First-principles data

* orthorhombic Fe1 Nb3 Ni1 (Fmmm): SevenNet-l3i5 (machine-learned potential) ΔE_f 0.00 eV per atom
* tetragonal Li3 O4 P1 (I4̄2m): r2SCAN ΔE_f -2.63 eV per atom [observed: Li3 O4 P1 (phase not stated): formation enthalpy -2095.8 kJ/mol, or -2.7152 eV/atom (298.15 K)]
* tetragonal Rh5 V4 (I4/mmm): PET-OMat-S (machine-learned potential) ΔE_f -0.32 eV per atom
* Au4Ag2Cd2Sn (C2/m): BEEF-vdW ΔE_f -0.08 eV per atom
* Cs2Po5 (C2/m): PET-MAD-S 1.6 (machine-learned potential) ΔE_f -0.63 eV per atom
* trigonal Cu2 Ir1 Mg3 (P3̄m1): TM (remark: doubtful: it includes the strain energy of another functional's geometry) ΔE_f -0.11 eV per atom
* tetragonal Ge2 Hf1 Ni2 (I4/mmm): r2SCAN+rVV10 ΔE_f -0.50 eV per atom
* cubic Cs2 H6 Na1 Sc1 (Fm3̄m): r2SCAN ΔE_f -0.39 eV per atom
* Ti2Rh8Zn3InGa2 (I4/mmm): PBEsol ΔE_f -0.68 eV per atom
* Cr2C (I4/mcm): RPA@r2SCAN ΔE_f 0.03 eV per atom
* BaAu3TlIn2 (Pm): TM (remark: doubtful: it includes the strain energy of another functional's geometry) ΔE_f -0.39 eV per atom
* Ba3In2As4 (C2/m): HSE06 ΔE_f -0.98 eV per atom